{"formula": "nickel replacing one titanium atom 4.2 Å below the silicon-terminated (021) face of C49-TiSi2", "case": "lattice parameters a < c < b", "xc": "RPBE on rescaled rev-vdW-DF2 geometries", "remark": "the same calculation in rev-vdW-DF2 missed its lab check on pure metals; the real surface would probably be partly covered by its own adatoms", "energy of substituting an atom from ferromagnetic solid nickel for titanium, with the removed atom going to solid titanium [eV]": 2.41, "ΔE_seg (this site minus the equivalent site at 4.5 Å depth) [eV]": 0.07}
{"formula": "substitutional Sn replacing one Ti atom at a depth of 0.2 Å beneath the TiN(100) surface", "case": "relaxed Sn position: off-site", "xc": "r2SCAN+rVV10 on rescaled rev-vdW-DF2 geometries", "remark": "the same calculation in rev-vdW-DF2 missed its lab check on pure metals", "formation energy of substitutional Sn on the Ti site (relative to bulk solid α-Sn and Ti) [eV]": 3.44, "ΔE_seg (this site minus the equivalent site at 4.2 Å depth) [eV]": -3.63}
{"formula": "Si-terminated (112) slab of tetragonal MoSi2 with Ir substituted at one Si site 0.5 Å below the surface", "xc": "r2SCAN+rVV10 on rescaled rev-vdW-DF2 geometries", "remark": "the same calculation in rev-vdW-DF2 missed its lab check on pure metals; metastable, as a structure with a displaced host atom lies lower", "Ir_Si defect formation energy with chemical potentials from solid Ir and solid Si [eV]": 0.49, "ΔE_seg (this site minus the equivalent site at 4.4 Å depth) [eV]": -2.41}
{"formula": "Si/Ti-terminated Ti5Si3(0001) with one Si atom 2.6 Å below the surface replaced by In", "xc": "BEEF-vdW on rescaled rev-vdW-DF2 geometries", "remark": "the same calculation in rev-vdW-DF2 missed its lab check on pure metals", "reaction energy of In-for-Si substitution by InH3 gas, with 3/2 H2(g) and solid Si as by-products [eV]": 0.38}
{"formula": "single niobium atom substituted into the ruthenium lattice 4.4 Å beneath the (10-11) face", "xc": "RPBE on rescaled rev-vdW-DF2 geometries", "remark": "the same calculation in rev-vdW-DF2 missed its lab check on pure metals", "Nb_Ru defect formation energy with chemical potentials from solid Nb and solid Ru [eV]": -0.60}